CrTaN2 (space group P3m1), no spin by SCAN (remark: doubtful: it includes the strain energy of another functional's geometry) -> energy difference ΔE relative to the ferromagnetically initialised solution 325.9 meV per Cr atom
Cr4MgO8 (space group F-43m), no spin by PBE -> energy difference ΔE relative to the ferromagnetically initialised solution 493.1 meV per Cr atom
CrNbN2 (space group P-6m2), spins alternating (0001) planes by PBE (remark: doubtful: it includes the strain energy of another functional's geometry) -> energy difference ΔE relative to the ferromagnetically initialised solution 7.80 meV per Cr atom
CrLaGe3 (space group P63/mmc), no spin by r2SCAN (remark: doubtful: it includes the strain energy of another functional's geometry) -> energy difference ΔE relative to the ferromagnetically initialised solution 543.1 meV per Cr atom
chromium monosilicide (space group P63/mmc), spins alternating (11-20) planes by PBEsol (remark: doubtful: it includes the strain energy of another functional's geometry) -> energy difference ΔE relative to the ferromagnetically initialised solution 5.06 meV per Cr atom
chromium thiobromide (space group Pmmn), spins alternating (010) planes by LDA (remark: doubtful: it includes the strain energy of another functional's geometry) -> energy difference ΔE relative to the ferromagnetically initialised solution 65.69 meV per Cr atom
YCrGe3 (space group P63/mmc), no spin by r2SCAN (remark: doubtful: it includes the strain energy of another functional's geometry) -> energy difference ΔE relative to the ferromagnetically initialised solution 515.0 meV per Cr atom
NiAs-type CrSb (space group P63/mmc), no spin by SCAN (remark: doubtful: it includes the strain energy of another functional's geometry) -> energy difference ΔE relative to the ferromagnetically initialised solution 919.6 meV per Cr atom
LiCrSi2O6 (space group C2/c), no spin by HSE06 (remark: doubtful: it includes the strain energy of another functional's geometry) -> energy difference ΔE relative to the ferromagnetically initialised solution 3548 meV per Cr atom
NiAs-type chromium(II) telluride, spins alternating (0001) planes by LDA (remark: doubtful: it includes the strain energy of another functional's geometry) -> energy difference ΔE relative to the ferromagnetically initialised solution -24.62 meV per Cr atom
CuAl2-type CrSb2 (space group I4/mcm), spins alternating (100) planes by rSCAN (remark: doubtful: it includes the strain energy of another functional's geometry) -> energy difference ΔE relative to the ferromagnetically initialised solution 148.4 meV per Cr atom
O3-potassium chromium disulfide, spins alternating (0001) planes by WC (remark: doubtful: it includes the strain energy of another functional's geometry) -> energy difference ΔE relative to the ferromagnetically initialised solution -0.13 meV per Cr atom
Cr2NbTa3N6 (space group Pm), spins alternating (001) planes by vdW-DF-C09 (remark: doubtful: it includes the strain energy of another functional's geometry) -> energy difference ΔE relative to the ferromagnetically initialised solution 53.23 meV per Cr atom
Cr3Te4 (space group C2/m), no spin by optB88-vdW (remark: doubtful: it includes the strain energy of another functional's geometry) -> energy difference ΔE relative to the ferromagnetically initialised solution 602.8 meV per Cr atom
CrInO3 (space group Pna21), no spin by PBE+U (remark: doubtful: it includes the strain energy of another functional's geometry) -> energy difference ΔE relative to the ferromagnetically initialised solution 3559 meV per Cr atom
CrLaKO4 (space group Cmmm), no spin by PBEsol (remark: doubtful: it includes the strain energy of another functional's geometry) -> energy difference ΔE relative to the ferromagnetically initialised solution 353.8 meV per Cr atom
Cr2CaBaO6 (space group P4/mmm), spins alternating (001) planes by PBEsol+U (remark: doubtful: it includes the strain energy of another functional's geometry) -> energy difference ΔE relative to the ferromagnetically initialised solution -1.79 meV per Cr atom
cadmium thiochromite thiospinel, no spin by LAK (remark: doubtful: it includes the strain energy of another functional's geometry) -> energy difference ΔE relative to the ferromagnetically initialised solution 2591 meV per Cr atom
spinel cadmium dichromium tetraoxide (space group Fd-3m), no spin by HSE06 (remark: doubtful: it includes the strain energy of another functional's geometry) -> energy difference ΔE relative to the ferromagnetically initialised solution 3284 meV per Cr atom
CrAgF3 (space group I4/mcm), no spin by PBE (remark: doubtful: it includes the strain energy of another functional's geometry) -> energy difference ΔE relative to the ferromagnetically initialised solution 1979 meV per Cr atom
Cr4CaS8 (space group R-3m), no spin by LDA -> energy difference ΔE relative to the ferromagnetically initialised solution 329.7 meV per Cr atom
chromium(III) tantalate (space group Pmn21), spins alternating (001) planes by PBE+U (remark: doubtful: it includes the strain energy of another functional's geometry) -> energy difference ΔE relative to the ferromagnetically initialised solution 68.42 meV per Cr atom
Cr2CN (space group R-3m), no spin by AM05 (remark: doubtful: it includes the strain energy of another functional's geometry) -> energy difference ΔE relative to the ferromagnetically initialised solution 59.16 meV per Cr atom
CrNbS4 (space group Cmmm), spins alternating (001) planes by r2SCAN (remark: doubtful: it includes the strain energy of another functional's geometry) -> energy difference ΔE relative to the ferromagnetically initialised solution 45.91 meV per Cr atom
Cr4CdMgSe8 (space group F-43m), no spin by PBEsol -> energy difference ΔE relative to the ferromagnetically initialised solution 871.1 meV per Cr atom
lanthanum orthochromite (space group Pnma), spins alternating (001) planes by PBE+U (remark: doubtful: it includes the strain energy of another functional's geometry) -> energy difference ΔE relative to the ferromagnetically initialised solution -22.92 meV per Cr atom
CrCaCl5 (space group C2/c), spins alternating (001) planes by PBE (remark: doubtful: it includes the strain energy of another functional's geometry) -> energy difference ΔE relative to the ferromagnetically initialised solution 8.57 meV per Cr atom
CrTaTe4 (space group P2/m), no spin by LDA (remark: doubtful: it includes the strain energy of another functional's geometry) -> energy difference ΔE relative to the ferromagnetically initialised solution -241.1 meV per Cr atom